Calculated properties

formula  space group  system  method  remark  result  lab value
Ni3Ge  Fm-3m  -  RPA@PBEsol  doubtful: it includes the strain energy of another functional's geometry  formation energy -0.20 eV atom⁻¹  Ni3Ge (Pm-3m): formation enthalpy = -117 kJ/mol, or -0.303 eV/atom
B2Cl3I3  P-6  at 1 GPa  HSE06+D3  -  cell volume per atom 32.8 A^3/atom  -